boron phosphide (R3m, No. 160), O substitutional on P (O_P), 1 of 25 replaced; r2SCAN+rVV10; net spin moment of the cell 1 μB; largest spin moment on one atom 0.034 μB
WMoS2Se2 (P-6m2), neutral Se vacancy, 24-atom cell; rev-vdW-DF2; mean outward shift of the defect site's first shell of neighbours -0.051 Å; largest shift of a host atom 0.064 Å
RuO2 (P42/mnm), (001) surface, 7.8 Å film; DFT-PBE; work function 4.4 eV; vs experiment: RuO2 (P42/mnm): work function = 4.9 eV
Zn3CdO4 (Pm, No. 6); DFT-r2SCAN; formation energy -1.5 eV per atom
Si5C3 (P-43m, No. 215), In substitutional on Si (In_Si) (next to 4 Si), 1 of 20 replaced; LAK (remark: doubtful: it includes the strain energy of another functional's geometry); substitution energy 5.1 eV
body-centered cubic gold, (001) face, 8.3 Å thin film; DFT-PBE; work function 4.9 eV; vs experiment: Au (fcc, Fm-3m): work function = 5.47 eV (single crystal, (001) face)
LiBeBO3 (P-1), (010) surface, 7.9 Å film; DFT-PBEsol; surface energy 1.3 J/m²
In4La3Cl (I4/mcm, No. 140); DFT (LDA); calculated band gap 0.0 eV